## GeTe2 in P21/c
r2SCAN+D3(BJ) results
lattice constant a: 7.249 Å
lattice constant b: 8.379 Å
lattice constant c: 6.964 Å
density: 5.427 g/cm³
mean distance to the nearest neighbour: 2.598 Å
β of the conventional cell: 108.5 °

## tantalum molybdenum nitride (Ta3MoN2) in P3m1
PBEsol results
lattice constant a: 3.072 Å
lattice constant c: 9.488 Å
density: 14.28 g/cm³
mean distance to the nearest neighbour: 2.138 Å